monoclinic In2SnBi2 in #12
functional: PET-OMat-S (machine-learned potential)
remark: without LO-TO splitting
highest zone-center phonon frequency: 101 cm-1

ZrV2TaN4 in P2/m
functional: PBEsol
remark: without LO-TO splitting
highest zone-center phonon frequency: 596 cm-1

monoclinic Cd2HgZnSe4 in #8, +0.8% isotropic strain within the (001) plane
functional: r²SCAN
remark: without LO-TO splitting
highest zone-center phonon frequency: 202 cm-1

Ta2MoN3 in R32, -1% uniaxial strain along [0001]
functional: r²SCAN
remark: without LO-TO splitting
highest zone-center phonon frequency: 584 cm-1

orthorhombic Ga3Al2P3As2 in #44
functional: PBEsol
remark: without LO-TO splitting
highest zone-center phonon frequency: 441 cm-1

cubic BeO in #223
functional: r²SCAN
remark: without LO-TO splitting
highest zone-center phonon frequency: 1025 cm-1
observed: BeO (bromellite, P63mc): highest zone-centre phonon 1097 cm⁻¹ (Raman)

tetragonal LaSeBr in #129
functional: LDA
remark: without LO-TO splitting
highest zone-center phonon frequency: 198 cm-1

tetragonal Ti2RhNi in #123, lattice parameters set to Sc2RhNi values
functional: r²SCAN
remark: without LO-TO splitting
highest zone-center phonon frequency: 238 cm-1

MgHg4STe4 in I-4m2, -0.75% biaxial strain in the (001) plane
functional: r²SCAN
remark: without LO-TO splitting
highest zone-center phonon frequency: 274 cm-1

trigonal MgTlO6I in #149, at 12 GPa
functional: MACE-MPA-0 (machine-learned potential)
remark: without LO-TO splitting
highest zone-center phonon frequency: 698 cm-1

hexagonal close-packed Ar, at 2 GPa
functional: r2SCAN+D3(BJ)
remark: doubtful: two programs disagree under rVV10; without LO-TO splitting
highest zone-center phonon frequency: 132 cm-1

monoclinic Pb2SSe in #12, -2% isotropic strain within the (001) plane
functional: PBEsol
remark: without LO-TO splitting
highest zone-center phonon frequency: 214 cm-1